DFT results

compound & space group & functional & result \\
\hline
Ni2Ir & C2/m, no. 12 & r2SCAN & unscreened plasma frequency 4.92 eV; v_F,rms 3.15 ×10⁵ m/s; ρλ 7.50 ×10⁻¹⁶ Ω m²; minimum plasma frequency 3.98 eV; maximum plasma frequency 5.83 eV; product of resistivity and electron mean free path along the most favourable axis 5.52 ×10⁻¹⁶ Ω m² \\
AgCdVO4 & Pnma, no. 62 & r2SCAN & d_NN(V–O) 1.69 angstrom; d_NN(Cd–O) 2.24 angstrom; d_NN(Ag–O) 2.31 angstrom \\
YUF6 & Fm-3m & r2SCAN+U & E_hull 154 meV atom⁻¹; ρ 3.99 g/cc \\
YMg2Sn2 & P4/mmm, no. 123 & r2SCAN & g(E_F) 0.35 per eV per atom \\
BaMg3Rh2 & Cmcm & r2SCAN & unscreened free-electron (Drude) plasma energy 2.90 eV; minimum unscreened plasma energy over polarizations 2.55 eV; lowest plasmon frequency 9.39 eV; −ε′/ε″ (633 nm) 0.32; solar-weighted absorptance of an optically thick sample 41 %; T_lum (film thickness 10 nm) 30 % \\
RbKHgO2 & I4mm & r2SCAN & m_e* 1.10 mₑ \\
BaNiIO6 & P312, no. 149 & r2SCAN shifted to the HSE06 gap & RI at 589 nm (polarization ⊥ c) 2.34; index of refraction along c at a wavelength of 589 nm 1.94 \\
YMnS3 & Pnma, no. 62 & r2SCAN & g(E_F) 0.15 per eV per atom \\
K2NaNpCl6 & P21/c, no. 14 & r2SCAN+U & magnitude of C_Q(Na) 0.324 MHz; maximum sodium nuclear quadrupole resonance (NQR) frequency 0.170 MHz \\
InAlMoO6 & P42nm, no. 102 & r2SCAN & ⟨q_Bader⟩(In) 2.03 e; ⟨q_Bader⟩(Al) 2.60 e; ⟨q_Bader⟩(Mo) 2.92 e; ⟨q_Bader⟩(O) -1.26 e \\
ScTa2O6 & P321, no. 150 & r2SCAN & ρ 8.05 g/cc \\
LiUO2(AsO4)·4H2O & P4/n, no. 85 & r2SCAN+rVV10 shifted to the HSE06 gap & photon energy at which the direct absorption coefficient reaches 1 μm⁻¹ 5.34 eV; calculated absorption onset relative to the band gap 0.32 eV; photon energy at which the direct absorption coefficient reaches 10 μm⁻¹ 6.00 eV; direct optical absorption coefficient α at λ = 589 nm 0.00 per μm; ideal PCE at 0.5 μm absorber thickness (direct transitions only) 0.0 % \\